First-principles data

TiCrMnAl (F4̄3m, cubic) by MACE-MPA-0 (machine-learned potential) => volume per atom 14 Å3/atom
Sn2Ge3C (P3m1), (11-20) surface, 3.9 Å film by r²SCAN => E_vac − E_VBM 4.7 eV
Sc₂NiIn₂Sn₄ (Cmmm, orthorhombic), (100) facet, film thickness 8.5 Å by N12 => average DOS within approximately ±0.2 eV of the Fermi level 0.698 states/eV per atom
Ti₄VGa₅ (P4/mmm, tetragonal) by PBEsol => volume per atom 15 Å3/atom
MgTiO₃ (magnesium titanium trioxide) (P1̄, triclinic) by WC (remark: doubtful: it includes the strain energy of another functional's geometry) => formation energy from the elements -2.9 eV atom⁻¹ [expt.: MgTiO3 (geikielite, R-3): formation enthalpy = -1572.6 kJ/mol (298.15 K)]
InSb₂Se (R3m, rhombohedral), ultrathin sheet, layer count 1 by LDA (remark: doubtful: it includes the strain energy of another functional's geometry) => formation energy from the elements -0.1 eV atom⁻¹
InAlGa₃Sb₅ (Cm, monoclinic) by r²SCANh => theoretical electronic band gap 0.9 eV
Ba6PN2 (P-1) by r²SCAN => length of lattice vector a 4.233 Å, unit-cell edge length b 9.654 Å, lattice constant c 9.727 Å
HgZn₂Te₃ (I4̄m2, tetragonal) by r²SCAN => direction-averaged hole mass mh (harmonic mean) 0.154 m_0
Cs₂IrCl₄Br₂ (I4/mmm, tetragonal), (100) facet, film thickness 3.7 Å by r²SCAN+SOC (remark: doubtful) => magnetic moment 0.0 μB per atom
Cs₂KRbTe₆ (Cm, monoclinic) by SCAN (remark: doubtful: it includes the strain energy of another functional's geometry) => formation energy from the elements -0.9 eV atom⁻¹
Ti₄MoCu₃ (P4/mmm, tetragonal), point defect Mn_Mo, 1/4 substitution by SOGGA11 => average DOS within approximately ±0.4 eV of the Fermi level 1.129 states/eV per atom, spin polarization around the Fermi energy 3.23 %, total magnetic moment per cell 6.012 Bohr magnetons
Ca₂AlO₄ (I4/mmm, tetragonal) by r²SCAN => length of lattice vector a 3.681 Å, lattice constant c 11.81 Å
Mg₂SiO₄ (dimagnesium silicate) (Cmc2₁, orthorhombic), point defect Lu_Mg (4-fold site), 1/12 substitution by optB88-vdW (remark: doubtful: it includes the strain energy of another functional's geometry) => ΔE_sub 1.3 eV
Cd₂OS (I4̄2d, tetragonal), point defect P_S, 12.5% P substitution by r²SCAN => length of lattice vector a 5.538 Å, lattice constant c 10.70 Å, average bond length at the dopant site (4 nearest neighbors) 2.531 Å, ΔV_atom/V_atom 0.228 %
Ga₃Al₂BAs₆ (P3m1, trigonal) by PBE0 => theoretical largest energy gap near the Fermi level 1.509 eV, theoretical occupied-unoccupied gap 1.509 eV
HfNbMn₂ (Fm3̄m, cubic), neutral point defect Mn_Hf, 32-atom simulation cell by PBEsol (remark: doubtful) => total magnetic moment per cell 2.588 Bohr magnetons
PdGeS₃, point defect In_Pd in a sheet, 1/4 substitution by LDA (remark: doubtful: it includes the strain energy of another functional's geometry) => ΔE_sub -1.0 eV
CdHg₂Zn₂Te₅ (P1, triclinic), point defect Al_Zn (site 2 of 2), 1/6 substitution by SevenNet-l3i5 (machine-learned potential) (remark: doubtful) => ΔE_sub 0.1 eV
ZnCd₃Hg₂S₄Se₂ (P1, triclinic) by PET-OMat-S (machine-learned potential) => volume per atom 26 Å3/atom
ZrTi₂N₃ (P6̄2c, hexagonal) by MS0 => average DOS within approximately ±0.4 eV of the Fermi level 0.334 states/eV per atom, spin polarization around the Fermi energy -13.46 %, maximum site-projected spin moment 0.707 Bohr magnetons, mixing energy relative to TiN and ZrN in the P6̄2m structure 16.51 meV/atom
TiPtIn (P6̄2m, hexagonal) by BEEF-vdW => formation energy from the elements -0.5 eV atom⁻¹
Y₂MnSnO₆ (R3, rhombohedral), neutral point defect V_O (site 2 of 2), 40-atom simulation cell by r²SCAN => mean outward displacement of first-shell atoms from the defect site 0.025 Å, maximum host-atom displacement 0.207 Å
Mg3Ga (R-3m) by LDA => average DOS within approximately ±0.4 eV of the Fermi level 0.349 states/eV per atom
MgHg₂Te₃ (Cc, monoclinic) by HSE06 => minimum atomic pair distance r_min 2.797 Å
MgSnCoF₆ (P312, trigonal), (112̄0) facet, film thickness 10.6 Å by PBEsol => E_vac − E_VBM 5.1 eV
SiGe (Imm2), Sn substituting for Ge (next to 4 Si), 1 in 16 by LAK => ΔE_sub 0.6 eV
Cd₃Se₂Te (Fdd2, orthorhombic), (010) facet, film thickness 6.6 Å by mTASK => E_vac − E_VBM 5.7 eV
ZrTe₃ (zirconium tritelluride) (P2₁/m, monoclinic), ultrathin sheet, layer count 1 by SCAN+rVV10 => average DOS within approximately ±0.2 eV of the Fermi level 0.270 states/eV per atom
BaZrPd₂Sb₂ (P3̄m1, trigonal), (112̄0) facet, film thickness 6.8 Å by r²SCAN => surface formation energy 0.9 J m-2
Fe₈Si (I4/mmm, tetragonal), (101) facet, film thickness 9.3 Å by r²SCAN => theoretical electronic band gap 0.0 eV
Sc5ZrRh4 (P4/mmm), (110) surface, 9.0 Å film by PBEsol (remark: doubtful) => average DOS within approximately ±0.2 eV of the Fermi level 0.762 states/eV per atom